DFT results

Compound & Case & Method & Remark & Result \\
\hline
amorphous Si3N4 with NH2 and NH surface densities of 4.3 and 4.3 nm⁻² & etch step (*N)2SiF2 + HF(g) + NH3(g) → (*N)SiF3 + *NH + NH3(g) (HF breaking the Si-N back bond, with NH3 as the proton's relay; once the site has reacted with 1 HF), Si site, starting coordination 2 F (1.59, 1.61 Å) + 2 N (1.73, 1.75 Å), rupture of the 1.75 Å bond, lateral cell area 1.16 nm² & r²SCAN+rVV10 & its edge-sharing tetrahedra may be unusually reactive; one patch of a glass that a learned potential made; one site of one small amorphous model; the surface is metastable, as it has a lower form & ΔZPE of reaction (isolated reactants to isolated products) 0.13 eV \\
H-terminated Si(001)-(2×1) except at the reaction site & reaction H* + Cl* → HCl(g) (recombinative desorption) at neighbouring atoms of two dimers in one row (Si-H and Ge-Cl), periodic surface cell, 2.36 nm² & r²SCAN+rVV10 & - & ΔZPE of reaction (to separated products) -0.07 eV \\
otherwise uncovered silicon (001) surface with 2×1 periodicity & reaction GeH2C4H9* → GeH2* + H* + CH2C(CH3)2(g) (β-hydride elimination; the group's β H atom goes to a surface Si atom that is three or more bonds from its site) at the two atoms of one dimer (Si-GeH2C4H9 and Si-H), periodic surface cell, 2.36 nm² & r²SCAN+rVV10 & - & ΔZPE of reaction (to separated products) -0.13 eV \\
(101)-oriented alpha-cristobalite SiO2 with a silanol number of 4.9 OH/nm2 (all single silanols) & reaction O-AlMe2* + OH → O-AlMe(CH2)* + H2O (hydrogen abstraction by a radical; following O-H* + AlMe3 → O-AlMe2* + CH4; the grafted Al is bonded to one O and one OH of the surface), slab area 1.63 nm² per cell & r²SCAN+rVV10 & - & ΔZPE (separated reactants → separated products) -0.01 eV \\
H-saturated 4H-SiC(0001) with single-bilayer steps & reaction NH3(g) + H* → NH2* + H2(g) (exchange with a surface group; the two bonds swap partners) at a surface C atom at a step's edge, periodic surface cell, 2.62 nm² & r²SCAN+rVV10 & - & ΔZPE of reaction (separated reactants → separated products) -0.20 eV \\
amorphous phase of Y2O3 & reaction Y-O + HF → Y-F + H-O of one molecule with one Y-O bond, at one 2.18 Å bond selected for low product energy, attacked Y coordinated by 6 O, leaving O by 3 Y, Y–O–Y angles of 98° and 110° to the breaking bond & r²SCAN+rVV10 & a learned potential made the glass; other bonds change too; the molecule falls apart with no barrier; the attacked bond doesn't fully break & ΔE_ZPE for the reaction (starting from the free gas and the empty glass) 0.08 eV \\
H-terminated Ge(001)-(2×1) except at the reaction site & reaction GeH3* + H* → GeH2* + H2(g) (elimination from an adsorbed fragment; the group's H leaves with the other site's H) at neighbouring atoms of two dimers in one row (Ge-GeH3 and Ge-H), periodic surface cell, 2.56 nm² & r²SCAN+rVV10 & - & ΔZPE of reaction (to separated products) -0.14 eV \\
fluorinated monoclinic ZrO2(-111), with 18.0 F per nm² & etch step *ZrF4 + *O + HF(g) + H2O(g) → *ZrF4-F + *O-H + H2O(g) (HF splitting its H-F bond over ZrF4 and O, with H2O as the proton's relay), at a site with one Zr that starts bonded to O at 1.97, O at 1.99, O at 2.24, F at 2.02, F at 2.07, F at 2.16 and F at 2.36 Å, 1.33 nm² cell & r²SCAN+rVV10 & the surface is metastable, as it has a lower form & ΔZPE of reaction (isolated reactants to isolated products) 0.11 eV \\
clean AlN(10-10) & reaction H2O(g) → OH* + H* (dissociative adsorption; OH goes to the Al atom and H to the N atom) at two bonded surface atoms (bare Al and bare N), 1.23 nm² cell & r²SCAN+rVV10 & - & ZPE correction to the reaction energy, separated reactants → product 0.10 eV \\
bare Ir(111) & etch step Cl2(g) → Cl (on 1 Ir) + Cl (on 3 Ir) (Cl2 breaking its Cl-Cl bond), 1.02 nm² cell & r²SCAN+rVV10 & - & ZPE correction to the reaction energy (separated reactants → product) 0.02 eV \\
amorphous phase of Al2O3 & reaction Al-O + HBr → Al-Br + H-O of one molecule with one Al-O bond, attack on Al bonded to 4 O, cleaving one typical 1.74 Å bond to O that links 3 Al, at 114° and 116° to that bond & r²SCAN+rVV10 & a learned potential made the glass; other bonds change too; the attacked bond doesn't fully break & ΔE_ZPE for the reaction (starting from the free gas and the empty glass) 0.18 eV \\
bare Ti(0001) & etch step HF(g) → F (on 3 Ti) + H (on 3 Ti) (HF breaking its H-F bond), 1.19 nm² cell & r²SCAN+rVV10 & r2SCAN+rVV10's magnetism here may be an artefact & ZPE correction to the reaction energy (separated reactants → product) -0.01 eV \\
bare m-HfO2(-111) surface & etch step HBr(g) → Br (on 1 Hf) + H (on 1 O) (HBr splitting its H-Br bond, starting over Hf and O), 1.31 nm^2 surface supercell & r²SCAN+rVV10 & - & ZPE correction to the reaction energy (separated reactants → product) 0.15 eV \\
amorphous phase of Hf2Si2O5N2 & reaction Hf-O + HF → Hf-F + H-O of one molecule with one Hf-O bond, for one typical 2.23 Å bond joining the target Hf (neighbors: 3 O, 2 N) to the leaving O (neighbors: 1 Si, 2 Hf, angles to this bond 117° and 129°) & r²SCAN+rVV10 & a learned potential made the glass; other bonds change too; the molecule falls apart with no barrier & ΔE_ZPE for the reaction (starting from the free gas and the empty glass) 0.10 eV \\
surface-fluorinated wurtzite ZnO(10-10), θ(F) = 11.9 nm⁻² & ligand transfer F* + TiCl4 → Cl* + TiFCl3, which hands Cl to a top Zn atom (originally bonded to 4 F and 1 O), 1.34 nm^2 surface supercell & r²SCAN+rVV10 & the surface is metastable, as it has a lower form & ΔZPE of reaction (separated reactants → separated products) 0.01 eV \\
amorphous InGaZnO4 with 6.9 OH per nm² & reaction O-H* + O-Zr(NMe2)3* → (O)2Zr(NMe2)2* + HNMe2 (later ligand exchange; following O-H* + Zr(NMe2)4 → O-Zr(NMe2)3* + HNMe2; the grafted Zr is bonded to one O and one OH of the surface), 1.16 nm² cell & r²SCAN+rVV10 & may be largely strain; one patch of a glass that a learned potential made; other bonds change too & ΔZPE of reaction (to separated products) -0.02 eV \\
Re(0001) with 8.6×10¹⁴ F/cm² on its terrace & etch step *ReF5 + *F → ReF6(g) (the Re is an adatom, and takes F from the terrace), 1.05 nm^2 surface supercell & r²SCAN+rVV10 & the open-shell product is less sure & ΔZPE of reaction with the products at infinite separation 0.00 eV \\
non-crystalline SiOCN with 11 atom % H (represented by Si40O40N18C10H14) & reaction Si-N + HCl → Si-Cl + H-N of one molecule with one Si-N bond, single site selected for low E_TS, d(Si–N) = 1.69 Å, attacked Si bonded to 2 O + 2 N, leaving N to 1 H + 2 Si at θ = 117°, 135° from this bond & r²SCAN+rVV10 & the glass is a bond-switching model; the attacked bond doesn't fully break & ΔE_ZPE for the reaction (starting from the free gas and the empty glass) 0.19 eV \\
bare GaN(10-10) & etch step (*Cl)2(*N)GaCl → the surface without it + GaCl3(g) (GaCl3 leaving; once the site has reacted with 3 Cl2), 0.99 nm² cell & r²SCAN+rVV10 & - & zero-point correction to the reaction energy (to the separated products) -0.02 eV \\
H-covered silicon (001) surface with 2×1 periodicity, apart from the reaction site, containing one Sn atom in the nearest like top-layer site not bonded to the reaction site & reaction Cl* + H* → HCl(g) (recombinative desorption) at the two atoms of one dimer (Si-Cl and Si-H), periodic surface cell, 2.36 nm² & r²SCAN+rVV10 & - & ΔZPE of reaction (to separated products) -0.08 eV \\